Computed values

crystal, case, theory, remark, result
a-InZnO (In:Zn = 1:1), "In atom (neighbours O at 2.08, 2.12, 2.12, 2.13 and 2.25 Å; nearest metal In at 3.20 Å; 4.37 Å from the defect) at an O vacancy (charge +1; the missing O was bonded to 3 In; nearest metals In at 2.2 Å, In at 2.2 Å, In at 2.4 Å, Zn at 3.2 Å and Zn at 3.4 Å)", LAK on r²SCAN geometries, a learned potential made the glass; it may ionize in a larger cell; this form is never the stable one in HSE06, s-orbital spin population in the atom's PAW sphere 0.003 electrons; spin-up minus spin-down p occupancy of the atom's PAW sphere 0.001 electrons; nd↑ − nd↓ in the atom's PAW sphere 0.001 electrons
As2Se3 in the amorphous state, "reaction As-Se + H2O → As-OH + H-Se of one molecule with one As-Se bond, at one 2.4 Å bond picked for a low transition state and for a low product, with the attacked As bonded to 3 Se, and the leaving Se to 2 As at an angle of 86° to the bond, in the product", r²SCAN+rVV10, a learned potential made the glass; the molecule falls apart with next to no barrier, distance of the departing selenium atom from the attacked arsenic atom 3.59 Å; As–O_mol distance at the attacked As 1.80 Å; interatomic distance between the reacting molecule's O and the migrating H 4.51 Å; Se(leaving)–H(transferred) distance 1.48 Å
"In at the Cu(111)‖3C-SiC(111) coincidence interface, SiC being Si-terminated", "interfacial solute density of one atom per 0.72 nm², 13:9 surface cells in coincidence at 13.9°, SiC side strained by -1.4% and -1.4%", r²SCAN, "this method missed its lab check; an idealized interface, with no sites tried inside the SiC; the conductor would break within itself first", "Rice-Wang change in work of separation per solute atom, solute on the Cu fracture surface (negative if embrittling) -1.17 eV; W_sep(segregated) − W_sep(clean), solute on the Cu free surface -0.26 J m⁻²"
"Si(100)-(2×1), with one H on each dimer atom", "C atom (in C3H7Cl2Si; bonded to 2 H, C and Si) of the adsorbed product of the step Si-H* + Si(nPr)Cl3 → Si-Si(nPr)Cl2* + HCl, coverage 0.85 per nm²", HSE06 ΔSCF on r²SCAN+rVV10 geometries, "its lab check passed, but had no case like this; the product may have lower forms", C 1s core-electron binding energy (CEBE) from the adsorbate-free substrate's vacuum level on a scale anchored to one measured line 289.03 eV
InGaZnO4 in the amorphous state, "O atom (bonded to 3 In and 1 Zn; to 3 In and 1 Ga without the defect; 3.47 Å from the defect) at interstitial H (charge -1; as a hydroxyl; nearest metals Zn at 2.3 Å, Ga at 2.3 Å, In at 2.6 Å, Ga at 2.7 Å and Ga at 3.2 Å)", HSE06 on r²SCAN geometries, "such values missed their lab check; a learned potential made the glass; it may ionize in a larger cell; metals trap two of the electrons, and in HSE06 such forms are almost never as stable as charge +1; includes a lasting rearrangement of the glass; the sign means little, as η is near 1", ¹⁷O quadrupole coupling constant (C_Q) -2.26 MHz
beta-Si3N4, "substitutional Pt on the Si site, q = 0", r²SCAN, such values missed their lab check, "initial-state N 1s core-level binding energy shift relative to the pristine crystal for an atom 1.9 Å from the defect center 0.85 eV; initial-state N 1s core-level shift (CLS) in binding energy vs. pristine bulk, mean over 2 atoms 2.0 Å from the defect centre -0.10 eV; initial-state N 1s core-level binding energy shift relative to the pristine crystal for an atom 2.1 Å from the defect center 0.26 eV; initial-state N 1s core-level binding energy shift relative to the pristine crystal for an atom 2.5 Å from the defect center 1.48 eV; initial-state N 1s core-level shift (CLS) in binding energy vs. pristine bulk, mean over 2 atoms 3.2 Å from the defect centre 0.24 eV; initial-state N 1s core-level shift (CLS) in binding energy vs. pristine bulk, mean over 2 atoms 5.1 Å from the defect centre 0.30 eV"
Hf replacing Ga at the 180° (21-30) DW in wurtzite-phase GaN, "stepped IDB* (a kink each 2½ cells), propagating through movement of those kinks, net defect charge +1, one defect in each 87 Å² of wall", r²SCAN+rVV10, -, minimum Hf bond length at the lowest-energy domain-wall site 2.01 Å; QTAIM (Bader) net charge of Hf at its lowest-energy position at the domain wall 2.35 e; d_min(Hf) in the preferred domain 2.03 Å; Bader charge on Hf in the energetically favoured domain 2.35 e
alpha-Al2O3, "substitutional C on the O site, charge +3, spin 1/2, about C1 symmetry, nucleus: O with 1 C at 1.41 Å and 3 Al at 1.89 to 2.19 Å, 1.41 Å from the atom with the most spin", DD-PBE0 on HSE06 geometries, -, "¹⁷O A_iso -10.3 MHz; axial component of the ¹⁷O hyperfine tensor, (A∥ − A_iso)/2 -14.9 MHz; CQ(¹⁷O) -7.91 MHz; local spin population from Voronoi analysis 0.076 electrons"
1L-MoS2 after S → O exchange of 0.7 S per nm², "reaction S(surface) + 1/2 O2(g) → O(surface) + 1/2 S2(g), 1.40 nm² surface cell", RPBE//r²SCAN+rVV10, not checked against measurements, "avg. reaction energy, zero to current coverage -0.69 eV"
interstitial H in amorphous In-Zn-O with an In/Zn atomic ratio of 1/2, "N = 5 sites, environment 1 In + 2 Zn, mean", HSE06, "a learned potential made the glass; probably too shallow; leaves out levels buried in the valence band; some of its traps are shallow in r2SCAN, and may ionise in a larger cell", position of the filled H Kohn–Sham state relative to the CBM at charge -1 -1.43 eV
isolated H⁰–Mo⁰ atom pair, "energies in the center-of-mass system, collision at zero impact parameter, lowest state found", scalar-relativistic r²SCAN, not checked against measurements, r_min(E = 1 eV) 1.197 Å; r_min(E = 3 eV) 1.110 Å; r_min(E = 10 eV) 0.940 Å; r_min(E = 30 eV) 0.739 Å; r_min(E = 100 eV) 0.519 Å; r_min(E = 300 eV) 0.3383 Å
gas-phase reaction GaH2F → GaH + HF, -, PBE0-D3(BJ), not checked against measurements, "reaction enthalpy at 298 K 156.4 kJ/mol; ΔS(298 K, 1 bar) for the reaction 120 J/(mol K)"